InAlO₃ in R32, no. 155 | HSE06 | theoretical electronic band gap: 4.26 eV
TaIr2B4 in Immm | PET-OMat-S (machine-learned potential) (remark: without LO-TO splitting) | highest Γ-point phonon frequency: 707 cm^-1